Computed values

When an YAsSe(010) slab (Pnma) (3.9 Å film) is calculated with HSE12s, the calculated band-gap energy is 0.76 eV.
When Cl substituting for S (site 8 of 10) in Hf2ZrTi2S10 (P3m1) (1 in 30) is calculated with rVV10, the substitution energy is -0.16 eV.
When a Sc2AuGa3(11-20) slab (P3m1) (10.8 Å film) is calculated with PBEsol, the surface energy is 1.52 J m-2.
We ran LDA on a neutral Ge vacancy (site 1 of 3) in ZrNbNi2Ge4 (P4mm) (32-atom cell) and found that its density of states within about 0.4 eV of the Fermi energy is 0.674 states/eV per atom, its total spin magnetic moment of the cell is 0.004 Bohr magnetons and its largest single-site spin moment (m_max) is 0.000 Bohr magnetons.
We ran PBEsol on Ta substituting for Nb (next to 5 Nb and 3 W) in Nb4W3 (R-3m) (1 in 16) and found that its density of states within about 0.4 eV of the Fermi energy is 0.831 states/eV per atom.
When the (110) face of Ni2P2O7 (dinickel diphosphate) (C2/m) (5.0 Å film) is calculated with HSE06 (remark: not the ground state), the surface energy is 0.56 J m-2.
When a neutral Ti vacancy in ordered Sr0.5Ca0.5TiO3 (I-42m) (40-atom cell) is calculated with N12, the total spin magnetic moment of the cell is 4.001 Bohr magnetons and the largest single-site spin moment (m_max) is 0.409 Bohr magnetons.
When ScGaAl (Pnma) is calculated with PBEsol, the formation energy per atom is -0.58 eV per atom.
We ran MN12-SX on InSb (indium monoantimonide) (Cmcm) and found that its density of states within about 0.4 eV of the Fermi energy is 0.345 states/eV per atom.
When neutral Cu at an interstitial site in NiMoF6 (R-3) (32-atom cell) is calculated with PBEsol, the total spin magnetic moment of the cell is 1 Bohr magnetons.
We ran r2SCAN on the (110) surface of Ta2Se3 (P21/m) (5.9 Å film) and found that its mean nearest-neighbor separation is 2.558 Å, its height difference between the highest and lowest nuclei in the film is 5.159 Å and its shortest nearest-neighbor distance is 2.481 Å.
We ran vdW-DF2 on Ir substituting for Sn in cubic tin(IV) oxide (Pa-3) (1 in 8) and found that its total spin magnetic moment of the cell is 1.032 Bohr magnetons and its largest single-site spin moment (m_max) is 0.612 Bohr magnetons.
When Cr substituting for Ga (site 2 of 2) in β-gallium sesquiselenide (Cc) (1 in 12) is calculated with PBEsol, the substitution energy is 1.57 eV.
When Zn substituting for Co in SrCo2Al9 (P6/mmm) (1 in 4) is calculated with HSE06, the density of states within about 0.4 eV of the Fermi energy is 0.233 states/eV per atom.
When a MgIrAgIn(110) slab (F-43m) (4.6 Å film) is calculated with r²SCAN+SOC, the calculated band-gap energy is 0.00 eV.
We ran HSE06 on a neutral As vacancy in AlB4N4As (I-4m2) (50-atom cell, from the pure elements) (remark: doubtful: it includes the strain energy of another functional's geometry) and found that its defect formation energy is -2.92 eV.
When SrRuP2O8 (C2/m) is calculated with mBJ, the calculated max. energy gap near EF is 3.075 eV and the calculated energy gap between occupied and unoccupied states is 1.554 eV.
We ran PBEsol on a neutral N interstitial in CaMg4Ag2 (P42/mnm) (28-atom cell) and found that its density of states within about 0.4 eV of the Fermi energy is 0.407 states/eV per atom.
When the (11-20) surface of Hf2N2Se (P63/mmc) (5.4 Å film) is calculated with HSE06, the calculated Eg (direct) is 2.270 eV.
When a neutral Ti vacancy in TiMnIrGe (F-43m) (32-atom cell) is calculated with r²SCAN+rVV10 (remark: doubtful: the moment doesn't fit the electron count, so bands are partly filled on this k-mesh), the total spin magnetic moment of the cell is 4.222 Bohr magnetons and the largest single-site spin moment (m_max) is 1.782 Bohr magnetons.
We ran MACE-MPA-0 (machine-learned potential) on ordered Sr3Si0.5Ge0.5N3 (R3) and found that its compression modulus is 59 GPa.
We ran r²SCAN+rVV10 on a sheet of CoSb2O3Br2 (remark: not the ground state) and found that its largest single-site spin moment (m_max) is 2.541 Bohr magnetons.
We ran r2SCAN on CsCaHCl2 (P4/mmm) and found that its VRH shear modulus G is 17.03 GPa, its modulus of elasticity (Hill average) is 42.30 GPa, its C11 is 63.04 GPa, its C12 is 10.17 GPa, its C13 is 14.23 GPa and its C33 is 44.69 GPa.
When Sc substituting for Hf in Hf2Pt9Zn (P4/mmm) (1 in 8) is calculated with r2SCAN, the density of states within about 0.4 eV of the Fermi energy is 0.521 states/eV per atom.
We ran r²SCAN+rVV10 on a CaV3O8(110) slab (C2/m) (9.3 Å film) and found that its surface energy is 1.16 J m-2.
When Mo substituting for Ti (next to 12 Co, 2 Ta and 2 Ti) in Ti3TaCo8 (P-4m2) (1 in 6) is calculated with PBEsol, the density of states within about 0.4 eV of the Fermi energy is 1.441 states/eV per atom, the spin polarization around the Fermi energy is -10.11 % and the largest single-site spin moment (m_max) is 0.390 Bohr magnetons.
We ran LDA on the (100) surface of Hg2Zn3S4Se (I-4m2) (5.9 Å film) and found that its conduction band minimum below the vacuum level is 4.26 eV.
When Se substituting for Te (4-fold site) in CsLaCdTe3 (Cmcm) (1 in 18) is calculated with r2SCAN, the lattice constant a is 4.689 Å, the length of lattice vector b is 16.98 Å, the c lattice constant is 12.22 Å, the average bond length at the dopant site (4 nearest neighbors) is 2.931 Å and the lattice volume change on a per-atom basis is -1.296 %.
We ran HSE12 on Pt2Cu (I4/mmm) and found that its density of states within about 0.2 eV of the Fermi energy is 0.545 states/eV per atom and its average Fermi velocity is 6.781 10⁵ m/s.
We ran r²SCAN+D3(BJ)-ATM on a Rh4InSe8(001) slab (F-43m) (10.5 Å film) and found that its surface energy is 0.50 J m-2.
We ran HSE06 on BaAgAuSnSe4 (C2) and found that its lattice constant a is 10.34 Å, its length of lattice vector b is 8.490 Å, its c lattice constant is 6.997 Å, its mass density is 6.147 g/cm3, its mean nearest-neighbor separation is 2.609 Å and its average distance between Ba and its 8 nearest neighbours is 3.510 Å.
When a Ti6Sn2O(0001) slab (P-3m1) (4.7 Å film) is calculated with HSE06 (remark: doubtful: it includes the strain energy of another functional's geometry), the surface energy is 1.95 J m-2.